ordered Mg<sub>0.75</sub>Hg<sub>0.25</sub>O [R-3m] / M06-SX / calculated electronic band gap 2.80 eV